Computed values

* Pb$_9$O$_4$Br$_{10}$ [P4/n]: r²SCAN+rVV10 electron mass (in the ab plane) 1.2 m_e, electron mass (along c) 0.89 m_e